Calculated properties

S at a (11-21)[1-100] STGB in hcp Ru, substitutional solute on the Ru site, 4.77 atoms nm⁻²
functional: LAK + Landauer transport
remark: the same calculation in r2SCAN missed its lab check on pure metals' clean boundaries; may not be converged
specific resistance added to the clean boundary's: 0.437 fΩ m²
specific resistance: 0.835 fΩ m²
mean electron reflection probability: 56.8 %
Landauer conductance per area: 0.6802 ×10¹⁵ S/m²